First-principles data

tetragonal ordered Mg$_{0.2}$Zn$_{0.8}$Se (space group I$\bar{4}$) | r²SCAN+D3(BJ)-ATM | ε(0) 8.7
orthorhombic BaRh$_2$GeAs (space group Fmm2) | r2SCAN | a 5.790 Å | length of lattice vector b 5.792 Å | volumetric mass density 7.530 g cm⁻³ | average nearest-neighbour interatomic distance 2.634 Å | average distance d$_{avg}$ from As to the 4 nearest atoms 2.428 Å